Crystal  Space group  Theory  Remark  Energy above the convex hull of competing phases [meV atom⁻¹]
CdAlBiTe  R3m  r²SCAN+rVV10  with spin-orbit coupling  31
tetragonal Pb2LuTaO6  I4/m, no. 87  HSE06  with spin-orbit coupling  75
monoclinic HfTe4  P21/m, no. 11  r²SCAN+rVV10  with spin-orbit coupling  31
tetragonal BiSnO2Br  I4mm, no. 107  r²SCAN+rVV10  with spin-orbit coupling  93